Calculated properties

[r2SCAN] Ti2NbV2B6 (Cmmm, orthorhombic): N_3d(E_F) of Ti in states/(eV·Ti atom) = 0.42, N_4d(E_F) of Nb in states/(eV·Nb atom) = 0.24, N_3d(E_F) of V in states/(eV·V atom) = 0.65, N_2p(E_F) of B in states/(eV·B atom) = 0.039
[r2SCAN shifted to the HSE06 gap] BiScO4 (Cmmm, orthorhombic): calculated energy difference ΔE (absorption onset minus band gap) = 0.64 eV, absorption threshold for vertical transitions at α = 10 μm⁻¹ = 3.24 eV, direct absorption coefficient at 589 nm = 0.060 per μm, ideal solar cell efficiency for a 0.5 μm thick absorber with direct absorption only = 10.7 %